Compound; Symmetry; Case; Functional; Formation energy [eV]
AuCu3-type In3Sc; -; Va_Sc^{0}, Sc-rich; r2SCAN; 1.5
GaZn2CuTe4; #121; Va_Cu^{0}, Cu-rich; r2SCAN+rVV10; 0.4
MnB2O4; #60; Va_O^{0}, O-rich; r2SCAN+U; 6.0
double perovskite BYNO; -; Va_O^{0}, O-rich; r2SCAN; 6.8